Computed values

amorphous Ga-Zn oxide (Ga:Zn = 2:1), O atom (bonded to 1 Ga and 3 Zn; 2.41 Å from the defect) at an O vacancy with one H 2.3 Å away (charge -1; as H on metal; the missing O was bonded to 2 Ga and 1 Zn; the metals nearest to the vacant site are Zn at 1.2 Å, Ga at 1.7 Å, Ga at 2.5 Å, Ga at 3.0 Å and Ga at 3.1 Å) by HSE06 on r²SCAN geometries (remark: such values missed their lab check; a learned potential made the glass; metals trap two of the electrons) -> quadrupole coupling C_Q of ¹⁷O -4.01 MHz
fluorine-passivated wurtzite ZnO(10-10) with 11.9 fluorine atoms per nm², ligand transfer F* + Al(NMe2)3 → NMe2* + AlF(NMe2)2, which hands NMe2 to a top Zn atom (originally bonded to 4 F and 1 O), 1.34 nm² cell by HSE06-D3(BJ)//r²SCAN+rVV10 (remark: not checked against measurements; its electronic state is in doubt; the surface is metastable, as it has a lower form) -> adsorption energy before reaction (negative if bound) -2.15 eV, reaction energy (from the separated reactants to the adsorbed products, before desorption) -2.44 eV, desorption energy of the gaseous product 1.36 eV
Si, gold at a substitutional site paired with a vanadium interstitial defect, charge +2, spin 1, about C2v symmetry, nucleus: Si with 4 Si at 2.34 to 2.42 Å and 1 V at 2.47 Å, 2.47 Å from the atom with the most spin, mean of 2 alike by r²SCAN on HSE06 geometries (remark: rough, as it's sensitive to the k-mesh; the isotropic part lacks core polarization) -> isotropic ²⁹Si hyperfine coupling a 23.5 MHz, axial ²⁹Si hyperfine coupling b (A∥ = a + 2b) 1.14 MHz
a-InGaZnO (In:Ga:Zn = 1:4:1), O atom (bonded to 2 Ga and 1 Zn; to 1 In, 2 Ga and 1 Zn without the defect; 3.63 Å from the defect) at an O vacancy (charge +2; the missing O was bonded to 2 Ga and 1 Zn; nearest metals Ga at 1.6 Å, Ga at 2.4 Å, Zn at 2.7 Å, Ga at 3.0 Å and Ga at 3.5 Å) by r2SCAN meta-GGA (remark: not checked against measurements; a learned potential made the glass; includes a lasting rearrangement of the glass; without the cell's charged background, about 0.2 eV higher per unit of positive charge; with the core hole its sign may differ) -> initial-state O 1s binding-energy shift (relative to its element's mean in the defect-free film) 0.47 eV, initial-state O 1s binding-energy shift (relative to the same atom without the defect) 0.39 eV
gas-phase protolysis Ti(CH3)2Cp2 + HI → Ti(CH3)2CpI + CpH by transition-state theory with Eckart tunneling on r²SCAN-D4//ωB97X-D3(BJ) (remark: the same calculation in ωB97M-V missed its lab check on rates) -> log10 of the rate constant in cm³ molecule⁻¹ s⁻¹ (100 °C, high-pressure limit) -28.7, log10 of the rate constant in cm³ molecule⁻¹ s⁻¹ (200 °C, high-pressure limit) -25.4, log10 of the rate constant in cm³ molecule⁻¹ s⁻¹ (300 °C, high-pressure limit) -23.3, log10 of the rate constant in cm³ molecule⁻¹ s⁻¹ (400 °C, high-pressure limit) -21.8
amorphous indium-gallium oxide (1:5 In:Ga), Ga atom (bonded to 4 O; to 5 O without the defect; 1.67 Å from the defect) at an O vacancy (charge +2; the missing O was bonded to 2 In and 2 Ga; nearest metals Ga at 1.7 Å, Ga at 2.2 Å, In at 2.5 Å, In at 2.9 Å and Ga at 3.1 Å) by r2SCAN meta-GGA (remark: not checked against measurements; a learned potential made the glass; includes a lasting rearrangement of the glass; without the cell's charged background, about 0.2 eV higher per unit of positive charge; with the core hole its sign may differ) -> initial-state Ga 1s binding-energy shift (relative to its element's mean in the defect-free film) 0.42 eV, initial-state Ga 1s binding-energy shift (relative to the same atom without the defect) 0.25 eV
one additional Ir atom in an sp²-bonded amorphous BN network, charge -1, Fermi level at mid-gap, mean over cells' lowest sites by r2SCAN meta-GGA (remark: not checked against measurements; the glass is a bond-switching model; the glass settled further in some cells) -> solution energy (against bulk Ir) 2.30 eV, solution energy (against a free Ir atom) -4.81 eV
amorphous gallium-zinc oxide (1:2 Ga:Zn), Ga atom (neighbours O at 1.86, 1.89, 2.07 and 2.10 Å; H at 1.67 Å; nearest metal Zn at 2.83 Å; 1.67 Å from the defect) at an O vacancy holding one H (charge +1; as H on metal; the missing O was bonded to 1 Ga and 3 Zn; nearest metals Ga at 1.9 Å, Zn at 2.0 Å, Zn at 2.5 Å, Zn at 2.6 Å and Zn at 3.5 Å) by LAK on r²SCAN geometries (remark: such values missed their lab check; a learned potential made the glass) -> quadrupole coupling C_Q of ⁷¹Ga 13.7 MHz, field-gradient asymmetry η 0.79
the aqueous cleavage of the Si-O bond of Si(OSiH3)(CH3)2-OSiH3 (a cluster model of a low-k organosilicate) by HF with HCl, 3 further explicit waters, etchant at 1 mol/L, its parts already together, associative path by ωB97M-V/SMD//B3LYP-D4 (remark: this method missed its lab check) -> Gibbs energy of the reactant complex relative to the separated reactants (25 °C) 29.4 kJ/mol, Gibbs energy of the first transition state relative to the separated reactants (Si-F forms and 3 H transfers, 25 °C) 76.5 kJ/mol, Gibbs energy of the intermediate relative to the separated reactants (adduct, 25 °C) 65.1 kJ/mol, Gibbs energy of the product complex relative to the separated reactants (25 °C) 17.4 kJ/mol
Si<sub>2</sub>Ti (space group Fddd, No. 70), randomly distributed substitutional Al on Si sites, 11.9 per 100 lattice sites, or 18% of the Si sites by GGA-PBEsol -> density 4.03 g/cm³, volume change from the perfect crystal with as many sites (uncertain by 0.5 points or more) 3.3 %
TiN(001)/a-HfO<sub>2</sub>/TiN(001) stack, O atom (bonded to 3 Hf at 2.04 to 2.13 Å; 2.0 Å from the defect's centre; 3.5 Å into the amorphous HfO2 from the electrode's outer plane) at interstitial H (1.6 Å into the amorphous HfO2 from the electrode's outer plane) in a stack by LAK ΔSCF on r²SCAN geometries (remark: atoms' shifts narrowly missed their lab check; one small model of the interface; the stack has a lower, rebuilt form; includes a wider rearrangement of the stack; atoms move off their sites; the oxide's binding energies are probably too high) -> core-level O 1s binding energy (from the Fermi level, calibrated to one measured line) 531.09 eV
interstitial C at the coincidence interface of C54 TiSi2(001) with N-terminated wurtzite AlN(000-1), one solute atom per 0.79 nm², matched at 4:9 surface cells, rotated by 0.1°, AlN strained by 2.5% and 1.9%, with a the shortest axis and c the longest by r2SCAN meta-GGA (remark: not checked against measurements; an idealized interface, with no sites tried inside the AlN) -> segregation energy from an interstitial site in bulk TiSi2 (negative if bound) (most stable site) -2.36 eV
reaction Al(dmap)(CH3)* → Al(CH3)* + dmap* on Al/Cu-terminated η2-CuAl(001) (axes b < c < a), dmap: 1-dimethylamino-2-propoxide by optB88-vdW//rev-vdW-DF2 (remark: this method puts whole depositions too far uphill) -> reaction energy (each species adsorbed separately) 0.33 eV
corundum (Al<sub>2</sub>O<sub>3</sub>), W<sub>Al</sub> center, net spin 1 μB at charge +2 and 2 μB at charge +1 by HISS (remark: a lower state was found) -> mass-weighted displacement ΔQ between the charge states (+2/+1) 1.12 amu^½ Å, largest displacement of an atom between the charge states (+2/+1) 0.12 Å
Aurivillius-phase SrBi2Ta2O9 (space group Cmc21), In on Bi's site, in the growth that favours it most, with chemical potentials relative to the elements of -2.98 eV for In and -1.73 eV for Bi by r²SCAN with HSE06 band edges (remark: not checked against measurements) -> formation energy with Fermi level at valence band top (charge 0) 1.07 eV, formation energy with Fermi level in mid gap 1.07 eV
a-InGaZnO (In:Ga:Zn = 1:3:6), O atom (bonded to 1 Ga and 3 Zn; 2.94 Å from the defect) at an O vacancy holding two H (charge 0; as two H on metals; the missing O was bonded to 4 Zn; nearest metals Zn at 1.8 Å, Zn at 2.1 Å, Zn at 2.4 Å, Zn at 2.8 Å and Ga at 3.4 Å) by r2SCAN meta-GGA (remark: not checked against measurements; a learned potential made the glass; with the core hole its sign may differ) -> initial-state O 1s binding-energy shift (relative to its element's mean in the defect-free film) 0.46 eV, initial-state O 1s binding-energy shift (relative to the same atom without the defect) 0.15 eV